[GGA-PBEsol] HfZrLiAg [No. 99]: c-axis resistivity–mean free path product = 14.94 10⁻¹⁶ Ω m²
[AM05] Y2Pt2Sn [Immm]: density of states within about 0.2 eV of the Fermi energy = 0.646 states/eV per atom
[GGA-PBEsol] MgZnCdSe2Te [No. 1]: bulk modulus K = 49 GPa
[HSE06+D3(BJ)] HgB2C8N8 [No. 164]: second-order elastic constant C44 = 5.36 GPa, Hill-averaged Poisson ratio = 0.337
[GGA-PBEsol] chalcopyrite CuAlSe2 [I-42d]: formation energy per atom = -0.6 eV per atom
[AM05] KRbSrZn2Se4 [No. 8]: CBM effective mass = 0.22 m₀
[r²SCAN] Sc3In3GaN7 [No. 160], (0001)-plane biaxial strain: -1%: energy relative to the unstrained structure = 3.474 meV atom⁻¹, average in-plane stress (tensile positive) = -4.878 GPa
[AM05+SOC] B19 TiAu [No. 51], (100)-plane biaxial strain: -2%: magnetic moment = 0.2 μB per atom
[PET-OMat-S (machine-learned potential)] YTlSe2 [P63/mmc]: G_Hill = 20.33 GPa, VRH-averaged elastic modulus E = 51.81 GPa, second-order elastic constant C11 = 66.46 GPa, second-order elastic constant C12 = 23.60 GPa, second-order elastic constant C13 = 23.95 GPa, second-order elastic constant C33 = 67.91 GPa
[PET-OMAD-S (machine-learned potential)] AgPt3 [Pmmm]: formation energy per atom = 0.0 eV per atom
[r2SCAN+rVV10] zirconium disulphide (ZrS2) [No. 36]: cell volume per atom = 23 Å³ per atom
[r²SCAN] InMnGaF6 [P312], -3% biaxial strain in the (0001) plane (remark: without LO-TO splitting): ω_max(Γ) = 514 cm-1
[r2SCAN+rVV10] ordered Zn0.5Cd0.5As2 [No. 10] (remark: doubtful: it includes the strain energy of another functional's geometry): ΔE_mix vs. P-3m1 CdAs2 and P-3m1 ZnAs2 = 14.53 meV atom⁻¹
[r²SCAN] Cd6BeS7 [No. 160]: formation energy per atom = -0.8 eV per atom
[MACE-MPA-0 (machine-learned potential)] BeZnSn2As4 [I-42m]: G_Hill = 28.31 GPa, VRH-averaged elastic modulus E = 74.08 GPa, second-order elastic constant C11 = 90.19 GPa, second-order elastic constant C12 = 52.46 GPa, second-order elastic constant C13 = 51.43 GPa, second-order elastic constant C33 = 88.49 GPa
[LDA] TiWCr2 [No. 225]: formation energy per atom = 0.0 eV per atom
[r²SCAN] Hg6S3Se2Te [No. 156] (remark: doubtful: two programs disagree under PBEsol): cell volume per atom = 29 Å³ per atom
[rVV10] NbV2Rh3 [P4/mmm]: formation energy per atom = -0.4 eV per atom
[GGA-PBEsol] LaCo2Ga2 [I4/mmm]: lowest optical-branch frequency at the BZ center (negative for an imaginary mode) = 101.2 cm-1
[PET-MAD-S 1.6 (machine-learned potential)] Pb2Sn2SeSTe2 [No. 6]: transverse sound velocity v_t of the polycrystalline aggregate = 1.526 km/s, θ_D^el = 160.4 K
[rVV10] ordered HfTe0.25Se0.75 [No. 107]: formation energy per atom = -0.9 eV per atom
[r²SCAN] Bi2OS2 [No. 72]: unit-cell edge length a = 6.871 Å, length of lattice vector b = 11.29 Å, cell parameter along the c axis = 5.733 Å, volumetric mass density = 7.438 g/cm^3, average nearest-neighbor distance = 2.459 Å, distance from bismuth to the closest atom in its first coordination shell = 2.343 Å
[LDA] HgGePAs [No. 24], lattice parameters set to CdGePAs values: calculated energy band gap = 0.0 eV
[r²SCAN] Li2AcAlTe2SeS [No. 8]: formation energy per atom = -1.5 eV per atom